Calculated properties

* Co2B2O5 (P-1), point defect Cr_Co (site 2 of 2), sublattice concentration 1/8: DFT (r2SCAN) net spin magnetic moment per cell 23 μ_B
* Ba3Rh2BiO9 (P-3m1), neutral O vacancy (next to 1 Rh), 30-atom cell: DFT (LDA) net spin magnetic moment per cell 3.998 μ_B, largest local spin magnetic moment μ_spin 0.749 μ_B
* orthorhombic CuGeO3, point defect Pt_Ge, sublattice concentration 1/8: r²SCAN+rVV10 (remark: not the ground state) net spin magnetic moment per cell 8 μ_B, largest local spin magnetic moment μ_spin 0.707 μ_B
* In2ScYN4 (P2/m), point defect V_In⁰ (site 1 of 2), 32 atoms per supercell: r²SCAN+D3(BJ) net spin magnetic moment per cell 3 μ_B, largest local spin magnetic moment μ_spin 0.368 μ_B
* ordered In0.75Al0.25As0.75Sb0.25 (Pmm2), point defect Al_Sb⁰, 32 atoms per supercell: optB86b-vdW (remark: doubtful: the moment doesn't fit the electron count, so bands are partly filled on this k-mesh) net spin magnetic moment per cell 0.833 μ_B, largest local spin magnetic moment μ_spin 0.055 μ_B
* CoCl3, neutral Cl vacancy in a sheet, 32-atom cell: DFT-PBEsol net spin magnetic moment per cell 3 μ_B, largest local spin magnetic moment μ_spin 1.209 μ_B
* Mg2SiO4 (Fddd), point defect In_Si, sublattice concentration 1/4: DFT-PBEsol net spin magnetic moment per cell 1 μ_B, largest local spin magnetic moment μ_spin 0.124 μ_B
* NiYO3 (R-3c), point defect V_Y⁰, 40 atoms per supercell: HSE12s net spin magnetic moment per cell 5 μ_B, largest local spin magnetic moment μ_spin 1.373 μ_B
* VLiRb2F6 (Fm-3m), point defect Ni_V, sublattice concentration 1/4: DFT (r2SCAN) (remark: doubtful: two programs disagree under PBEsol) net spin magnetic moment per cell 7 μ_B, largest local spin magnetic moment μ_spin 1.756 μ_B
* Cs2KInCl6 (Fm-3m), Hg substituting for In, 1 in 4: rMS-RPBEl net spin magnetic moment per cell 0.999 μ_B, largest local spin magnetic moment μ_spin 0.146 μ_B
* Pt2MnSe6, point defect P_Se (next to 1 Mn and 2 Pt) in a sheet, sublattice concentration 1/18: r²SCAN+rVV10 net spin magnetic moment per cell 10 μ_B, largest local spin magnetic moment μ_spin 3.359 μ_B
* PtN2 (Pa-3), point defect W_Pt, sublattice concentration 1/8: r²SCAN+rVV10 net spin magnetic moment per cell 2.058 μ_B, largest local spin magnetic moment μ_spin 1.528 μ_B
* RuLaBa2O6 (R-3), point defect Lu_Ba, sublattice concentration 1/6: WC (remark: not the ground state) net spin magnetic moment per cell 8 μ_B, largest local spin magnetic moment μ_spin 1.752 μ_B
* Na2LaYSe4 (P2/m), Br substituting for Se (next to 1 La, 3 Na and 2 Y), 1 in 16: DFT (r2SCAN) (remark: doubtful) net spin magnetic moment per cell 0.352 μ_B, largest local spin magnetic moment μ_spin 0.034 μ_B
* scheelite-type HfGeO4, vanadium atom occupying a Ge lattice site, sublattice concentration 1/4: DFT-PBEsol net spin magnetic moment per cell 1 μ_B, largest local spin magnetic moment μ_spin 0.756 μ_B
* Sc2SrO4 (Fd-3m), point defect V_Sr⁰, 56 atoms per supercell: DFT (LDA) net spin magnetic moment per cell 2 μ_B, largest local spin magnetic moment μ_spin 0.280 μ_B
* WZ InAs, point defect Ta_In, doped with 12.5% tantalum: AM05 (remark: doubtful: the moment doesn't fit the electron count, so bands are partly filled on this k-mesh) net spin magnetic moment per cell 1.759 μ_B, largest local spin magnetic moment μ_spin 1.139 μ_B
* ordered Sc0.5In0.125Ga0.375N (P3m1), point defect V_Ga⁰ (site 2 of 3), 48 atoms per supercell: r²SCAN+D3(BJ) net spin magnetic moment per cell 3 μ_B, largest local spin magnetic moment μ_spin 0.599 μ_B
* pyrite-type PbO2 (Pa-3), point defect Rh_Pb, sublattice concentration 1/8: DFT (LDA) (remark: doubtful: the moment doesn't fit the electron count, so bands are partly filled on this k-mesh) net spin magnetic moment per cell 1.283 μ_B, largest local spin magnetic moment μ_spin 0.671 μ_B
* ordered In0.2Ga0.2Al0.6P (Cm), point defect V_P⁰ (site 2 of 5), 30 atoms per supercell: DFT (r2SCAN) net spin magnetic moment per cell 1 μ_B, largest local spin magnetic moment μ_spin 0.075 μ_B
* VMnP2O8F2 (P-1), point defect v_O⁰ (site 2 of 4), 28 atoms per supercell: DFT-PBEsol net spin magnetic moment per cell 10 μ_B, largest local spin magnetic moment μ_spin 3.369 μ_B
* BaMoO4 (C2/c), Ge substituting for Mo, 1 in 4: PBEsol+SOC net spin magnetic moment per cell 1.999 μ_B, largest local spin magnetic moment μ_spin 0.470 μ_B, maximum absolute m_orb over all atomic sites 0.002 μ_B
* Al2GaP3 (P6_3mc), point defect V_P⁰ (next to 3 Al and 1 Ga), 36 atoms per supercell: DFT-PBEsol (remark: doubtful: the moment doesn't fit the electron count, so bands are partly filled on this k-mesh) net spin magnetic moment per cell 0.875 μ_B, largest local spin magnetic moment μ_spin 0.083 μ_B
* K5AuO2Te (P4/mmm), neutral Te-on-Au antisite, 36-atom cell: optB86b-vdW net spin magnetic moment per cell 0.990 μ_B, largest local spin magnetic moment μ_spin 0.192 μ_B